Calculated properties

wurtzite-type AlN with calcium substituted on 16.7% and titanium on 16.7% of the cation sites, zero stress, one Al₃₂Ca₈Ti₈N₄₈ special quasirandom structure (SQS) by PBEsol (remark: the same calculation in r2SCAN+rVV10 missed its lab check) => electromechanical coupling kt² 8.9 %
wurtzite-type AlN with strontium substituted on 25% and titanium on 25% of the cation sites, zero stress, one Al₂₄Sr₁₂Ti₁₂N₄₈ special quasirandom structure (SQS) by r2SCAN (remark: the same calculation in r2SCAN+rVV10 missed its lab check) => electromechanical coupling kt² 7.1 %
wurtzite-type Al₀.₆₇Sc₀.₃₃N doped with calcium on 8.33% of the cation sites and oxygen on 8.33% of the anion sites, zero stress, one Al₂₈Sc₁₆Ca₄N₄₄O₄ special quasirandom structure (SQS) by LDA (remark: the same calculation in r2SCAN+rVV10 missed its lab check) => electromechanical coupling kt² 24.9 %
wurtzite GaN with Mg on 16.7% of the cation sites and Zr on 16.7% of the cation sites, (0001) film at 0% biaxial strain, one quasi-random Ga32Mg8Zr8N48 cell by PBEsol (remark: not checked against measurements) => electromechanical coupling kt² 10.0 %
wurtzite AlN with Be on 4.17% of the cation sites and O on 4.17% of the anion sites, stress-free, one quasi-random Al46Be2N46O2 cell by PBEsol (remark: the same calculation in r2SCAN+rVV10 missed its lab check) => electromechanical coupling kt² 8.0 %
Cr-substituted wurtzite AlN (16.7% cation-site substitution), zero stress, one Al₄₀Cr₈N₄₈ special quasirandom structure (SQS) by HSE06 (remark: the same calculation in r2SCAN+rVV10 missed its lab check) => electromechanical coupling kt² 14.8 %
La-substituted wurtzite Al₀.₈₃Sc₀.₁₇N (2.08% cation-site substitution), zero stress, one Al₃₉Sc₈LaN₄₈ special quasirandom structure (SQS) by r2SCAN (remark: the same calculation in r2SCAN+rVV10 missed its lab check) => electromechanical coupling kt² 11.2 %
wurtzite GaN with Sc on 50% of the cation sites, (0001) film at 0% biaxial strain, one quasi-random Ga24Sc24N48 cell by LDA (remark: not checked against measurements) => electromechanical coupling kt² 31.9 %